| Formula | Case | Functional | Remark | Initial-state O 1s binding-energy shift (relative to its element's mean in the defect-free film) [eV] | Initial-state O 1s binding-energy shift (relative to the same atom without the defect) [eV] |
|---|---|---|---|---|---|
| amorphous 1:1:2 indium-gallium-zinc oxide | O atom (bonded to 2 In and 1 Zn; 3.92 Å from the defect) at interstitial H (charge -1; as a hydroxyl; nearest metals Zn at 2.5 Å, Zn at 2.5 Å, Zn at 2.7 Å, Ga at 2.8 Å and In at 3.1 Å) | r²SCAN | not checked against measurements; a learned potential made the glass; it may ionize in a larger cell; metals trap two of the electrons, and in HSE06 such forms are almost never as stable as charge +1; includes a lasting rearrangement of the glass; without the cell's charged background, about 0.2 eV higher per unit of positive charge; with the core hole its sign may differ | -0.58 | 0.01 |